| crystal | symmetry | theory | maximum spin magnetic moment on a single atom [μ_B] |
|---|---|---|---|
| Sm2O2Se | P-3m1 | EV93 | 5.026 |